Calculated properties

HSE06 gives AuGaMgSr (space group R3m) (remark: doubtful) a Fermi velocity averaged over the Fermi surface of 5.725 10⁵ m/s. PBEsol gives SrBi2O6 (space group P-31m) (+3% biaxial strain in the (10-10) plane) a strain energy of 10.12 meV per atom and an average of the two in-plane principal stresses (tension taken as positive) of 3.292 GPa. SevenNet-0 (machine-learned potential) predicts that NaCaCO3F (space group P-6m2) has a ΔE_f of -2.41 eV per atom. PBEsol gives F4GaRb (space group P4/mmm) a ΔE_f of -2.73 eV per atom. r2SCAN+SOC predicts that HfNbN2 (space group Pmm2) has a ΔE_f of -1.39 eV per atom. PBEsol gives F4Gd3O4Y (space group Cm) an average distance between Gd and its 8 nearest neighbours of 2.370 angstrom and an average distance between Y and its 8 nearest neighbours of 2.344 angstrom. SCAN gives F6FeLa (space group Fm-3m) (remark: doubtful: it includes the strain energy of another functional's geometry) a ΔE_f of -3.48 eV per atom. r2SCAN-L predicts that AgAuCu (space group P3m1) has a computed bandgap of 0.00 eV.